Simulation summary

crystal  symmetry  system  functional  result
Zn2ScPd2  C2/m  -  BEEF-vdW  density of states within about 0.2 eV of the Fermi energy 0.462 states/eV per atom
tetragonal LaRu2GeAs  I4mm  -  vdW-DF3-opt1  density of states within about 0.2 eV of the Fermi energy 0.451 states/eV per atom
rhombohedral Sn3TeSe5  R3  same cell size and shape as Pt3TeSe5  MGGAC  density of states within about 0.2 eV of the Fermi energy 0.094 states/eV per atom
Ta2Pb  I4/mmm  -1.2% biaxial strain in the (110) plane  PBEsol+SOC  density of states within about 0.2 eV of the Fermi energy 0.424 states/eV per atom; average Fermi velocity 4.554 10⁵ m/s